HfZr7B4N4 (space group Cm) by TPSS (remark: doubtful: it includes the strain energy of another functional's geometry) => ΔE<sub>f</sub> -1.33 eV atom⁻¹
Ga4N2PAs (space group Pmm2) by vdW-DF-cx (remark: doubtful: it relaxed to a cell whose proportions differ from the given one's by over 8%) => ΔE<sub>f</sub> 0.11 eV atom⁻¹
ordered BeHgSe<sub>1.5</sub>Te<sub>0.5</sub> (space group #8) by r2SCAN meta-GGA (remark: doubtful: it includes the strain energy of another functional's geometry) => ΔE<sub>f</sub> -0.38 eV atom⁻¹
ordered TaCo<sub>6</sub>Al<sub>0.5</sub>Ga<sub>0.5</sub> (space group #139) by r2SCAN meta-GGA (remark: doubtful: it includes the strain energy of another functional's geometry) => ΔE<sub>f</sub> -0.09 eV atom⁻¹
In<sub>2</sub>SnAs (space group #194) by DFT (PBEsol) => ΔE<sub>f</sub> -0.01 eV atom⁻¹
Ni<sub>3</sub>In<sub>2</sub>Bi (space group #191), P6/mmm-type order, 33% pairs of dissimilar atoms by r2SCAN meta-GGA => ΔE<sub>f</sub> -0.09 eV atom⁻¹
NbV2Ge (space group Ama2) by r2SCAN meta-GGA => ΔE<sub>f</sub> -0.32 eV atom⁻¹
Ba<sub>2</sub>AuNiSb<sub>2</sub> (space group #187) by r2SCAN meta-GGA => ΔE<sub>f</sub> -0.86 eV atom⁻¹
Rb2NiH4 (space group I4/mmm) by r2SCAN meta-GGA => ΔE<sub>f</sub> -0.24 eV atom⁻¹
La3Pd4Pb4 (space group Immm) by HSE06 hybrid DFT => ΔE<sub>f</sub> -0.79 eV atom⁻¹
ordered In<sub>0.8</sub>Ga<sub>0.2</sub>P (space group #82) by DFT (PBEsol) => ΔE<sub>f</sub> -0.24 eV atom⁻¹
MgCoSn<sub>2</sub> (space group #63) by DFT-LDA => ΔE<sub>f</sub> -0.13 eV atom⁻¹
ScIrNiGe2 (space group I-4m2) by DFT (PBEsol) => ΔE<sub>f</sub> -0.60 eV atom⁻¹
Ca<sub>2</sub>CdO<sub>3</sub> (space group #12) by r2SCAN meta-GGA => ΔE<sub>f</sub> -2.60 eV atom⁻¹
CrRhPtPd (space group #99) by DFT (PBEsol) => ΔE<sub>f</sub> -0.16 eV atom⁻¹
HfCo<sub>4</sub>Ge<sub>6</sub> (space group #121) by BLYP (remark: doubtful: it includes the strain energy of another functional's geometry) => ΔE<sub>f</sub> -0.02 eV atom⁻¹
CrNb2CN2 (space group P-3m1) by MACE-MPA-0 (machine-learned potential) => ΔE<sub>f</sub> -0.68 eV atom⁻¹
CaCu2Sn2 (space group C2/m) by r2SCAN meta-GGA => ΔE<sub>f</sub> -0.34 eV atom⁻¹
ZrSi<sub>4</sub>C<sub>5</sub> (space group #160) by LAK (remark: doubtful: it includes the strain energy of another functional's geometry) => ΔE<sub>f</sub> -0.15 eV atom⁻¹
In<sub>2</sub>B<sub>2</sub>Al<sub>3</sub>Sb<sub>7</sub> (space group #160) by PET-OMat-S (machine-learned potential) => ΔE<sub>f</sub> 0.19 eV atom⁻¹
YScTe<sub>4</sub> (space group #12) by DFT-LDA (remark: doubtful: it includes the strain energy of another functional's geometry) => ΔE<sub>f</sub> -1.14 eV atom⁻¹
Cd3PrBi2 (space group P-3m1) by DFT (PBEsol) => ΔE<sub>f</sub> -0.23 eV atom⁻¹
SrNS<sub>4</sub> (space group #2) by r2SCAN meta-GGA (remark: doubtful: it includes the strain energy of another functional's geometry) => ΔE<sub>f</sub> -0.50 eV atom⁻¹
RuCo<sub>2</sub>Pt<sub>5</sub>Ni<sub>2</sub> (space group #10) by HSE06 hybrid DFT (remark: doubtful) => ΔE<sub>f</sub> -0.34 eV atom⁻¹
CaP<sub>4</sub> (space group #14) by DFT-LDA (remark: doubtful: it includes the strain energy of another functional's geometry) => ΔE<sub>f</sub> -0.49 eV atom⁻¹
WCo2Zn (space group P4/mmm) by DFT-LDA => ΔE<sub>f</sub> -0.10 eV atom⁻¹
LiSr<sub>2</sub>RuO<sub>6</sub> (space group #87) by SevenNet-0 (machine-learned potential) => ΔE<sub>f</sub> -1.91 eV atom⁻¹
NbAg<sub>2</sub> (space group #71) by r2SCAN meta-GGA => ΔE<sub>f</sub> 0.31 eV atom⁻¹
Fe<sub>7</sub>Pt (space group #139) by r2SCAN meta-GGA => ΔE<sub>f</sub> -0.13 eV atom⁻¹
HfGeSi<sub>4</sub>N<sub>8</sub> (space group #6) by MACE-MPA-0 (machine-learned potential) => ΔE<sub>f</sub> -0.96 eV atom⁻¹
ordered Mo<sub>0.5</sub>W<sub>0.5</sub>Ge<sub>2</sub> (space group #22) by SCAN+rVV10 (remark: doubtful: it includes the strain energy of another functional's geometry) => ΔE<sub>f</sub> 0.05 eV atom⁻¹
Sr<sub>2</sub>InBi<sub>5</sub> (space group #139) by DFT (PBEsol) => ΔE<sub>f</sub> -0.48 eV atom⁻¹